Simulation summary

Q: What does PBEsol give for brannerite-type cadmium metavanadate (C2/m)?
A: The heat of formation is -2.16 eV per atom.

Task: estimate the PBEsol result for Sc3BN4 (P21/m).
Answer: heat of formation -1.52 eV per atom